First-principles data

r2SCAN run on Zn₂(SO₄)S (P2₁) finished: density = 3.76 g/cm³, energy above competing phases = 57 meV/atom, cohesive energy = 3.89 eV/atom
r²SCAN+rVV10 run on Sr-Sn-Bi compound Sr₃Sn₃Bi (Cmcm) finished: density = 5.81 g/cm³, energy above competing phases = 79 meV/atom, cohesive energy = 3.41 eV/atom, states at Fermi level = 0.35 per eV per atom
r²SCAN+rVV10 run on HgSbO₃ (P3̄1m) finished: density = 6.78 g/cm³, cohesive energy = 3.62 eV/atom
r²SCAN+rVV10 run on Ca₃SbF₄ (P4/mmm) finished: density = 3.87 g/cm³, energy above competing phases = -1 meV/atom, cohesive energy = 5.11 eV/atom, states at Fermi level = 0.08 per eV per atom
r2SCAN run on Pd3HgTl2 (P6/mmm) finished: density = 12.04 g/cm³, energy above competing phases = 1 meV/atom, cohesive energy = 3.06 eV/atom, states at Fermi level = 0.37 per eV per atom
r2SCAN run on lithium zinc molybdenum nitride Li₂ZnMo₂N₄ (R3̄m) finished: density = 6.08 g/cm³, cohesive energy = 4.48 eV/atom, states at Fermi level = 0.07 per eV per atom
r²SCAN+rVV10 run on lanthanum tin antimonide La₇Sn₂Sb₅ (I4/mmm) finished: density = 6.18 g/cm³, energy above competing phases = 82 meV/atom, cohesive energy = 4.88 eV/atom, states at Fermi level = 0.54 per eV per atom
r2SCAN run on Ba2CaF6 (I4/mmm) finished: density = 4.50 g/cm³, energy above competing phases = 56 meV/atom, cohesive energy = 5.42 eV/atom
r2SCAN run on La3Ti2N6 (I4/mmm) finished: density = 6.19 g/cm³, energy above competing phases = -66 meV/atom, cohesive energy = 6.17 eV/atom, states at Fermi level = 0.24 per eV per atom
PBEsol run on CaTl2Pb (I4/mmm) finished: density = 9.77 g/cm³, states at Fermi level = 0.49 per eV per atom
r²SCAN+rVV10 run on InTi2Si2N5 (R-3m) finished: density = 4.64 g/cm³, cohesive energy = 5.94 eV/atom, states at Fermi level = 0.19 per eV per atom
PBEsol run on lithium lead chloride LiPbCl₃ (Cmcm) finished: density = 4.88 g/cm³
r2SCAN run on NaLi₃SiO₄ (P4₂) finished: density = 2.47 g/cm³, energy above competing phases = 10 meV/atom, cohesive energy = 4.93 eV/atom
r2SCAN run on Ba-Ag-In-Sn compound BaAg₂InSn (I4mm) finished: density = 7.17 g/cm³, energy above competing phases = 16 meV/atom, cohesive energy = 3.09 eV/atom, states at Fermi level = 0.41 per eV per atom
r2SCAN run on Ba₂N (dibarium nitride) (R3̄m) finished: density = 4.49 g/cm³, cohesive energy = 3.54 eV/atom, states at Fermi level = 0.59 per eV per atom
r2SCAN run on barium molybdenum oxide Ba₂MoO₅ (Pna2₁) finished: density = 6.04 g/cm³, energy above competing phases = -35 meV/atom, cohesive energy = 5.81 eV/atom